## aluminum carbide (Al$_3$C) (space group No. 166), $\mathrm{Ga_{Al}}$ center (12-fold site), 1 in 21
DFT (PBEsol) results
density of states within about 0.4 eV of the Fermi level: 0.242 states/eV per atom

## Mo-Ru-Al compound MoRu$_3$Al$_2$ (space group No. 123), (110)-oriented surface, 4.2 Å film
DFT (PBEsol) results
density of states within about 0.2 eV of the Fermi level: 1.240 states/eV per atom

## GaIn$_5$P$_4$As$_2$ (space group No. 115)
DFT-LDA results
theoretical gap between filled and empty levels: 0.199 eV

## HfPtZn (space group Cmcm)
DFT (PBEsol) results
density of states within about 0.2 eV of the Fermi level: 0.414 states/eV per atom
shear modulus (Hill average): 59.68 GPa
Young's modulus (Hill average): 160.9 GPa
Poisson's ratio (Hill average): 0.348
longitudinal speed of sound in a polycrystal: 4.193 km/s
transverse speed of sound in a polycrystal: 2.025 km/s

## Rh8Ni (space group I4/mmm), (110) surface, 11.3 Å film
r2SCAN meta-GGA results
work function: 5.10 eV

## VP$_2$O$_7$ (space group No. 1), $\mathrm{N_{O}}$ center (site 2 of 4), 1 in 28
r2SCAN meta-GGA results
net spin moment of the cell: 3 μB
largest spin moment on one atom: 0.784 μB

## Zr-V-Ga compound Zr$_6$VGa$_2$, (10$\bar{1}$0)-oriented film, about 13 Å thick (on the ordered crystal's own axes), with Al for the outermost Ga
optPBE-vdW results
density of states within about 0.2 eV of the Fermi level: 1.150 states/eV per atom
spin polarisation near the Fermi level: 0.14 %
largest spin moment on one atom: 0.032 μB

## HfZr3CN3 (space group P4mm), (110) surface, 11.4 Å film
DFT (PBEsol) results
remark: doubtful
density of states within about 0.2 eV of the Fermi level: 0.348 states/eV per atom